Simulation summary

| compound | space group | method | volume after relaxation with a machine-learning potential only [A^3/atom] | ΔE$_{f}$ (MLIP-only relaxation) [eV per atom] | energy relative to competing phases after MLIP-only relaxation [meV/atom] |
|---|---|---|---|---|---|
| Cs$_{4}$Na$_{2}$O$_{11}$Os$_{2}$ | Amm2, no. 38 | the learned potential PET-MAD, at its own relaxed structure and not DFT's | 17.82 | -1.518 | -43 |
| ClMnN | Pmmn, no. 59 | the learned potential PET-OMATPES, at its own relaxed structure and not DFT's | 15.73 | -0.768 | 264 |